DFT results

- Y₂CS (#166), neutral S self-interstitial, 28-atom cell, from the pure elements: r²SCAN+D3(BJ)-ATM+SOC formation energy E_f 1.21 eV
- GaAl3As2Sb2 (P-4m2), neutral Al-on-As antisite, 32-atom cell, from the pure elements: MACE-MPA-0+D3(BJ) (machine-learned potential) formation energy E_f 2.50 eV
- GaAgMg₂Ba (#107), neutral missing Ba atom, 25-atom cell, from the pure elements: PET-OMat-S (machine-learned potential) (remark: doubtful: it relaxed to a cell whose proportions differ from the given one's by over 8%) formation energy E_f 2.31 eV
- LiNaSiH₆ (#149), neutral missing Li atom, 72-atom cell, from the pure elements: vdW-DF-cx (remark: doubtful: it includes the strain energy of another functional's geometry) formation energy E_f 3.36 eV
- Cu₇LaO₁₂ (#204), neutral missing Cu atom (6-fold site), 40-atom cell, from the pure elements: DFT-LDA (remark: doubtful: it includes the strain energy of another functional's geometry) formation energy E_f 4.17 eV
- CuNiCaSi₂ (#119), neutral missing Cu atom, 25-atom cell, from the pure elements: SevenNet-l3i5 (machine-learned potential) formation energy E_f 0.76 eV
- In₈Mg₃Ca₃ (#12), neutral Mg-on-Ca antisite defect (17-fold site), 28-atom cell, from the pure elements: MACE-MPA-0 (machine-learned potential) formation energy E_f 1.55 eV
- VAgK₂S₄ (#15), neutral K-on-Ag antisite defect, 32-atom cell, from the pure elements: DFT (PBEsol) (remark: doubtful: it relaxed to a cell whose proportions differ from the given one's by over 8%) formation energy E_f -0.76 eV
- Cr₅NbTa₂N₄ (#99), neutral missing Cr atom (site 3 of 5), 48-atom cell, from the pure elements: DFT (r2SCAN) (remark: doubtful: it includes the strain energy of another functional's geometry) formation energy E_f 2.54 eV
- Ba2Pt6BSb (R-3m), neutral Pt vacancy, 30-atom cell, from the pure elements: rev-vdW-DF2 (remark: doubtful: it includes the strain energy of another functional's geometry) formation energy E_f 0.60 eV
- Ta₂ZrMgO₈ (#3), neutral missing O atom (site 1 of 4), 24-atom cell, from the pure elements: hybrid DFT (HSE06) (remark: doubtful: it includes the strain energy of another functional's geometry) formation energy E_f 6.83 eV
- Al₃Sc₄N₇ (#8), neutral missing N atom (site 5 of 7), 42-atom cell, from the pure elements: optB88-vdW (remark: doubtful: it includes the strain energy of another functional's geometry) formation energy E_f 4.12 eV
- MoVS3Se (P3m1), neutral Mo vacancy (next to 6 S), 36-atom cell, from the pure elements: rVV10 formation energy E_f 5.52 eV
- Zn₄Mg₃S₇ (#8), neutral missing Zn atom (site 2 of 4), 42-atom cell, from the pure elements: DFT (r2SCAN) formation energy E_f 4.93 eV
- Al2PAs (P3m1), neutral As vacancy (site 4 of 4), 64-atom cell, from the pure elements: r²SCAN+D4 formation energy E_f 4.45 eV
- Bi₂NiZr₃Hf₃ (#157), neutral missing Hf atom, 27-atom cell, from the pure elements: AM05 (remark: doubtful: it includes the strain energy of another functional's geometry) formation energy E_f 3.04 eV
- CdCsCl₂Br (#123), neutral missing Br atom, 40-atom cell, from the pure elements: SevenNet-l3i5+D3(BJ) (machine-learned potential) formation energy E_f 1.88 eV
- ordered Na₂AgP₀.₅Sb₀.₅ (#38), neutral missing Sb atom, 32-atom cell, from the pure elements: hybrid DFT (HSE06) (remark: doubtful: it includes the strain energy of another functional's geometry) formation energy E_f 2.73 eV
- Zr₅Sb₃P (#193), neutral missing Sb atom, 36-atom cell, from the pure elements: DFT (r2SCAN) formation energy E_f 3.08 eV
- ZnMo₂O₄ (#2), neutral missing Zn atom, 42-atom cell, from the pure elements: DFT (r2SCAN) formation energy E_f 0.46 eV
- TiMg₆O₈ (#225), neutral missing O atom (6-fold site), 30-atom cell, from the pure elements: hybrid DFT (HSE06) (remark: doubtful: it includes the strain energy of another functional's geometry) formation energy E_f 7.06 eV
- AgMgBa (#139), neutral missing Mg atom, 30-atom cell, from the pure elements: hybrid DFT (HSE06) (remark: doubtful: it includes the strain energy of another functional's geometry) formation energy E_f 0.81 eV
- Au3In2Sb (C2/m), neutral H interstitial, 36-atom cell, from the pure elements: hybrid DFT (HSE06) (remark: doubtful: it includes the strain energy of another functional's geometry) formation energy E_f 0.89 eV
- In₃RuY₂ (#194), neutral In-on-Ru antisite defect, 36-atom cell, from the pure elements: DFT (r2SCAN) formation energy E_f 0.16 eV
- ordered In₀.₈₇₅Ga₀.₁₂₅P₀.₈₇₅As₀.₁₂₅ (#6), neutral missing In atom (site 5 of 7), 32-atom cell, from the pure elements: PET-OMat-S (machine-learned potential) formation energy E_f 3.64 eV
- Ta4VN5 (P-6m2), neutral B interstitial, 40-atom cell, from the pure elements: DFT (PBEsol) formation energy E_f 3.99 eV
- BaH₂O₇Br₂ (#15), neutral missing Br atom, 24-atom cell, from the pure elements: DFT (PBEsol) formation energy E_f 1.14 eV
- Sr2Pt3Sn (R-3m), neutral Sr vacancy, 24-atom cell, from the pure elements: DFT (PBEsol) formation energy E_f 1.78 eV
- B₆P₂AsSb₃ (#156), neutral P-on-As antisite defect, 48-atom cell, from the pure elements: PET-OMat-S (machine-learned potential) formation energy E_f -0.52 eV
- TiCo2Cu (P4/mmm), neutral Co-on-Ti antisite, 32-atom cell, from the pure elements: r²SCAN+rVV10 (remark: doubtful) formation energy E_f 1.32 eV
- La2Rh4AlGe3 (P-4m2), neutral Al interstitial, 30-atom cell, from the pure elements: hybrid DFT (HSE06) (remark: doubtful: it includes the strain energy of another functional's geometry) formation energy E_f 1.39 eV
- H2Cu3O2F4 (P21/c), neutral O vacancy, 44-atom cell, from the pure elements: DFT (r2SCAN) (remark: not the ground state) formation energy E_f 3.72 eV